DFT results

Formula & Symmetry & Case & Theory & Remark & Result \\
\hline
TiMo$_{2}$SiC$_{4}$ & P3m1 & - & DFT-LDA & - & DOS near E$_{F}$ (about ±0.2 eV) 0.268 states/eV per atom \\
calcium tantalum nitride Ca$_{3}$TaN$_{3}$ & Cmcm & (001) surface plane, film thickness 10.2 Å & HISS & - & E$_{vac}$ − E$_{CBM}$ 2.17 eV \\
Pd-Ni compound PdNi & C2/m & (001) surface plane, film thickness 13.0 Å & r²SCAN & - & net spin moment 0.60 μ_B/atom \\
BeSiSb$_{2}$ & I$\bar{4}$2d & (110) surface plane, film thickness 8.2 Å & LAK & doubtful: it includes the strain energy of another functional's geometry & specific surface energy 0.83 J/m^2 \\
zirconium molybdenum nitride ZrMoN$_{2}$ & P31m & neutral Mo-site vacancy (V$_\text{Mo}$) (6-fold site), 36-atom cell, μ$_{i}$ = μ$_{i}$(pure element) & HSE & doubtful: it includes the strain energy of another functional's geometry & defect formation enthalpy ΔH$_{f}$ 4.45 eV \\
TaNb$_{2}$Si$_{2}$Ge$_{4}$ & P1 & - & r²SCAN & - & volume 15.6 Å^3/atom \\
Mg$_{2}$STe & R3m & neutral S self-interstitial (S$_\text{i}$), 64-atom cell, μ$_{i}$ = μ$_{i}$(pure element) & r²SCAN & - & defect formation enthalpy ΔH$_{f}$ 0.45 eV \\
Sc-Au-Ag compound ScAuAg & - & (110) slab, thickness ~7 Å, Cu replacing the outermost Ag atoms & HSE & - & WF 3.96 eV \\